{"compound": "gas-phase dissociative electron attachment e⁻ + HfH(vinyl)3 → Hf(vinyl)3 + H⁻", "method": "ωB97M-V//ωB97X-D3(BJ)", "remark": "not checked against measurements", "thermodynamic energy threshold E_thr at 0 K [eV]": 2.60}
{"compound": "the gas-phase dissociative ionization e⁻ + SiHMe(OEt) → SiMe(OEt) + H⁺ + 2 e⁻", "method": "r2SCAN-D4//ωB97X-D3(BJ)", "remark": "not checked against measurements", "thermodynamic energy threshold E_thr at 0 K [eV]": 16.09}
{"compound": "gas-phase dissociative ionization e⁻ + Bi(OtBu) → Bi⁺ + OtBu + 2 e⁻", "method": "r2SCAN-D4//ωB97X-D3(BJ)", "remark": "not checked against measurements; an atom's spin-orbit lowering may be too small", "thermodynamic energy threshold E_thr at 0 K [eV]": 9.71}
{"compound": "electron-impact ion-pair formation from gas-phase FeBr2(CO)2 producing FeBr2(CO)⁻ and CO⁺", "method": "B2GP-PLYP-D3(BJ)//ωB97X-D3(BJ)", "remark": "not checked against measurements; spin-contaminated", "thermodynamic energy threshold E_thr at 0 K [eV]": 11.86}
{"compound": "ionizing electron–La(SH)2 collision producing La(SH) + SH⁺ + 2e in the gas phase", "method": "ωB97M-V//ωB97X-D3(BJ)", "remark": "not checked against measurements; spin-contaminated", "thermodynamic energy threshold E_thr at 0 K [eV]": 14.10}
{"compound": "the gas-phase ion-pair formation e⁻ + LaBr2 → LaBr⁺ + Br⁻ + e⁻", "method": "r2SCAN-D4//ωB97X-D3(BJ)", "remark": "not checked against measurements", "thermodynamic energy threshold E_thr at 0 K [eV]": 6.98}
{"compound": "dissociative electron attachment to gas-phase SnCl3 yielding Cl⁻ and SnCl2", "method": "PBE0-D3(BJ)//ωB97X-D3(BJ)", "remark": "not checked against measurements", "thermodynamic energy threshold E_thr at 0 K [eV]": -1.61}
{"compound": "the gas-phase ion-pair formation e⁻ + Ir(CO)(PH3) → Ir(PH3)⁻ + CO⁺ + e⁻", "method": "B2GP-PLYP-D3(BJ)//ωB97X-D3(BJ)", "remark": "not checked against measurements; a ground state's spin is unsure", "thermodynamic energy threshold E_thr at 0 K [eV]": 15.90}
{"compound": "electron-induced dipolar dissociation of gaseous HfF(NH3) into F⁻ and Hf(NH3)⁺", "method": "PBE0-D3(BJ)//ωB97X-D3(BJ)", "remark": "not checked against measurements", "thermodynamic energy threshold E_thr at 0 K [eV]": 9.12}
{"compound": "the gas-phase dissociative electron attachment e⁻ + 4-ClC6H4NH2 → C6H5ClN (SMILES [NH]c1ccc(Cl)cc1) + H⁻", "system": "parent molecule: 4-chloroaniline", "method": "ωB97M-V//ωB97X-D3(BJ)", "remark": "not checked against measurements", "thermodynamic energy threshold E_thr at 0 K [eV]": 3.11}
{"compound": "gas-phase ion-pair formation e⁻ + BCl(OtBu) → B(OtBu)⁺ (as loosely held pieces) + Cl⁻ + e⁻", "method": "B2GP-PLYP-D3(BJ)//ωB97X-D3(BJ)", "remark": "not checked against measurements", "thermodynamic energy threshold E_thr at 0 K [eV]": 7.65}
{"compound": "electron-induced dipolar dissociation of gaseous TaHF into F⁻ and TaH⁺", "method": "ωB97M-V//ωB97X-D3(BJ)", "remark": "not checked against measurements; a ground state's spin is unsure", "thermodynamic energy threshold E_thr at 0 K [eV]": 10.26}
{"compound": "gas-phase ion-pair formation e⁻ + CF3CF=CHF → CF3CCHF⁺ (rearranged) + F⁻ + e⁻", "system": "parent molecule: (Z)-1,2,3,3,3-pentafluoropropene", "method": "PBE0-D3(BJ)//ωB97X-D3(BJ)", "remark": "not checked against measurements", "thermodynamic energy threshold E_thr at 0 K [eV]": 9.55}
{"compound": "gas-phase dissociative ionization e⁻ + SiMe2Br → SiMe2⁺ + Br + 2 e⁻", "method": "B2GP-PLYP-D3(BJ)//ωB97X-D3(BJ)", "remark": "not checked against measurements", "thermodynamic energy threshold E_thr at 0 K [eV]": 10.78}
{"compound": "dissociative ionization of gaseous GaCl3(NH3) into GaCl2(NH3) + Cl⁺ + 2 e⁻ by electron impact", "method": "r2SCAN-D4//ωB97X-D3(BJ)", "remark": "not checked against measurements", "thermodynamic energy threshold E_thr at 0 K [eV]": 17.44}
{"compound": "gas-phase DI process e⁻ + SnCl(OH)2 → 2e⁻ + SnCl(OH)⁺ + OH", "method": "CCSD(T)//ωB97X-D3(BJ)", "remark": "not checked against measurements", "thermodynamic energy threshold E_thr at 0 K [eV]": 11.61}
{"compound": "the gas-phase dissociative ionization e⁻ + Zr(NMe2)(OH) → Zr(NMe2) + OH⁺ + 2 e⁻", "method": "ωB97M-V//ωB97X-D3(BJ)", "remark": "not checked against measurements; a ground state's spin is unsure; spin-contaminated", "thermodynamic energy threshold E_thr at 0 K [eV]": 18.41}
{"compound": "gas-phase dissociative electron attachment e⁻ + InMe2(vinyl) → InMe(vinyl) + CH3⁻", "method": "B2GP-PLYP-D3(BJ)//ωB97X-D3(BJ)", "remark": "not checked against measurements", "thermodynamic energy threshold E_thr at 0 K [eV]": 2.70}
{"compound": "gas-phase dissociative electron attachment e⁻ + Si(NMe2)(OMe)2 → Si(NMe2)(OMe) + OCH3⁻", "method": "CCSD(T)//ωB97X-D3(BJ)", "remark": "not checked against measurements", "thermodynamic energy threshold E_thr at 0 K [eV]": 1.24}
{"compound": "gas-phase dissociative ionization e⁻ + Sn(CH2SiMe3)Cl3 → SnCl3⁺ + CH2SiMe3 + 2 e⁻", "method": "r2SCAN-D4//ωB97X-D3(BJ)", "remark": "not checked against measurements", "thermodynamic energy threshold E_thr at 0 K [eV]": 11.48}
{"compound": "dissociative electron attachment to gas-phase Co(NH2)2 producing Co(NH2)⁻ and NH2", "method": "B2GP-PLYP-D3(BJ)//ωB97X-D3(BJ)", "remark": "not checked against measurements", "thermodynamic energy threshold E_thr at 0 K [eV]": 2.72}
{"compound": "the gas-phase dissociative electron attachment e⁻ + As(NMe2)3 → As(NMe2)2 + NMe2⁻", "method": "B2GP-PLYP-D3(BJ)//ωB97X-D3(BJ)", "remark": "not checked against measurements", "thermodynamic energy threshold E_thr at 0 K [eV]": 1.99}
{"compound": "gas-phase dissociative ionization e⁻ + CH2C≡CH → CHCCH⁺ + H + 2 e⁻", "system": "parent molecule: propargyl radical", "method": "r2SCAN-D4//ωB97X-D3(BJ)", "remark": "not checked against measurements", "thermodynamic energy threshold E_thr at 0 K [eV]": 13.04}
{"compound": "gas-phase dissociative ionization e⁻ + Mo(PMe3)2 → Mo(PMe3)⁺ + PMe3 + 2 e⁻", "method": "B2GP-PLYP-D3(BJ)//ωB97X-D3(BJ)", "remark": "not checked against measurements", "thermodynamic energy threshold E_thr at 0 K [eV]": 6.04}
{"compound": "gas-phase ion-pair formation e⁻ + GaMe(OAc) → Ga(OAc)⁺ + CH3⁻ + e⁻", "method": "CCSD(T)//ωB97X-D3(BJ)", "remark": "not checked against measurements", "thermodynamic energy threshold E_thr at 0 K [eV]": 9.98}
{"compound": "gas-phase dissociative ionization e⁻ + Ru(allyl)2 → Ru(allyl)⁺ + allyl + 2 e⁻", "method": "B2GP-PLYP-D3(BJ)//ωB97X-D3(BJ)", "remark": "not checked against measurements; a ground state's spin is unsure", "thermodynamic energy threshold E_thr at 0 K [eV]": 9.97}
{"compound": "the gas-phase dissociative ionization e⁻ + SeH(NH2) → Se(NH2) + H⁺ + 2 e⁻", "method": "r2SCAN-D4//ωB97X-D3(BJ)", "remark": "not checked against measurements", "thermodynamic energy threshold E_thr at 0 K [eV]": 16.33}
{"compound": "gas-phase dissociative electron attachment e⁻ + BCl2(NHtBu) → BCl2⁻ + NHtBu", "method": "ωB97M-V//ωB97X-D3(BJ)", "remark": "not checked against measurements", "thermodynamic energy threshold E_thr at 0 K [eV]": 4.22}
{"compound": "SiF2Br⁺ formation from gas-phase SiF2ClBr (e⁻ + SiF2ClBr → SiF2Br⁺ + Cl + 2e⁻)", "method": "CCSD(T)//ωB97X-D3(BJ)", "remark": "not checked against measurements", "thermodynamic energy threshold E_thr at 0 K [eV]": 13.23}
{"compound": "gas-phase ion-pair formation e⁻ + Cu(vtms) → Cu⁻ + SiMe3(vinyl)⁺ + e⁻", "system": "vtms: vinyltrimethylsilane", "method": "PBE0-D3(BJ)//ωB97X-D3(BJ)", "remark": "not checked against measurements", "thermodynamic energy threshold E_thr at 0 K [eV]": 8.21}
{"compound": "gas-phase ion-pair formation e⁻ + CF3CH=CHF → CF3⁻ + CHF=CH⁺ (rearranged) + e⁻", "system": "parent molecule: (E)-1,3,3,3-tetrafluoropropene", "method": "PBE0-D3(BJ)//ωB97X-D3(BJ)", "remark": "not checked against measurements", "thermodynamic energy threshold E_thr at 0 K [eV]": 11.80}
{"compound": "gas-phase dissociative ionization e⁻ + Si(SiMe3)Cl2 → SiCl2⁺ + SiMe3 + 2 e⁻", "method": "PBE0-D3(BJ)//ωB97X-D3(BJ)", "remark": "not checked against measurements", "thermodynamic energy threshold E_thr at 0 K [eV]": 11.40}